First-principles data

Task: estimate the DFT-r2SCAN result for Bi2OF4 [C2/c, #15].
Answer: mass per unit volume 8.61 g/cm^3, E_hull (compound itself excluded from the hull) 0 meV per atom and crystal binding energy relative to isolated atoms 3.90 eV atom⁻¹

Q: What does DFT-r2SCAN give for KBi2CuS4 [Cmc21, #36]?
A: The mass per unit volume is 5.41 g/cm^3, the E_hull (compound itself excluded from the hull) is 1 meV per atom and the crystal binding energy relative to isolated atoms is 3.29 eV atom⁻¹.

Task: estimate the DFT-HSE06 result for orthorhombic perovskite praseodymium orthogallate.
Answer: mass per unit volume 7.35 g/cm^3 and E_hull (compound itself excluded from the hull) 14 meV per atom
Experiment gives it a density of 7.399 g/cm³ (perovskite, from unit-cell volume).

Q: What does DFT-r2SCAN give for LaIr5Si2 [Immm, #71]?
A: The mass per unit volume is 14.77 g/cm^3, the E_hull (compound itself excluded from the hull) is 52 meV per atom, the crystal binding energy relative to isolated atoms is 6.84 eV atom⁻¹ and the total density of states (TDOS) at EF is 0.66 per eV per atom.

Q: What does DFT-r2SCAN give for CaNi2O4 [Cmcm]?
A: The mass per unit volume is 5.35 g/cm^3, the E_hull (compound itself excluded from the hull) is 48 meV per atom, the crystal binding energy relative to isolated atoms is 4.93 eV atom⁻¹ and the total density of states (TDOS) at EF is 0.18 per eV per atom.

Task: estimate the DFT-r2SCAN result for FeV2S4 [C2/m, #12].
Answer: mass per unit volume 4.08 g/cm^3, E_hull (compound itself excluded from the hull) 27 meV per atom, crystal binding energy relative to isolated atoms 4.70 eV atom⁻¹ and total density of states (TDOS) at EF 0.11 per eV per atom

Task: estimate the DFT-r2SCAN result for Mg31Ru32PbP32 [Cm, #8].
Answer: mass per unit volume 6.12 g/cm^3, E_hull (compound itself excluded from the hull) 21 meV per atom, crystal binding energy relative to isolated atoms 4.48 eV atom⁻¹ and total density of states (TDOS) at EF 0.40 per eV per atom

Task: estimate the DFT-r2SCAN result for ErAsSe [Pnma, #62].
Answer: mass per unit volume 8.18 g/cm^3, E_hull (compound itself excluded from the hull) -23 meV per atom and total density of states (TDOS) at EF 0.01 per eV per atom

Task: estimate the r²SCAN+U result for Cu2NiTeO6 [I212121, #24].
Answer: mass per unit volume 6.24 g/cm^3 and E_hull (compound itself excluded from the hull) 15 meV per atom

Task: estimate the DFT-r2SCAN result for Li8BaPd4 [I4/mmm, #139].
Answer: mass per unit volume 4.55 g/cm^3, E_hull (compound itself excluded from the hull) 0 meV per atom, crystal binding energy relative to isolated atoms 2.73 eV atom⁻¹ and total density of states (TDOS) at EF 0.29 per eV per atom

Q: What does DFT-r2SCAN give for MnP-type palladium monogermanide [Pnma, #62]?
A: The mass per unit volume is 9.21 g/cm^3, the E_hull (compound itself excluded from the hull) is -27 meV per atom, the crystal binding energy relative to isolated atoms is 4.41 eV atom⁻¹ and the total density of states (TDOS) at EF is 0.25 per eV per atom.

Task: estimate the DFT-r2SCAN result for Zr4Si3Sb5 [P-42m].
Answer: mass per unit volume 6.88 g/cm^3, E_hull (compound itself excluded from the hull) 18 meV per atom, crystal binding energy relative to isolated atoms 4.76 eV atom⁻¹ and total density of states (TDOS) at EF 0.28 per eV per atom